Computed values

crystal; case; theory; remark; energy relative to AbBcA BaCcB stacking [meV per unit cell]; interlayer spacing between the facing atomic planes [Å]
bilayer of α-In2Se3 (fourfold side up) on α-In2Se3 (fourfold side down) in AbBcA AcBbA stacking; biaxially strained by -1%, stacking written from the bottom layer up, anion sites capitalized; r²SCAN+rVV10; "not checked against measurements; a layer's own planes slip at some shifts, so it may keep its form only by symmetry"; 94.67; 3.880